- Ti3VCN3 (Amm2): SCAN volume 9.4 Å³/atom
- MnFePd6 (Fm-3m): GGA-PBE volume 14.9 Å³/atom
- Hf2VCN2 (I4mm): MACE-MPA-0 (machine-learned potential) (remark: not the ground state) volume 11.1 Å³/atom
- wurtzite SiGe (P6_3mc): GGA-PBEsol volume 21.2 Å³/atom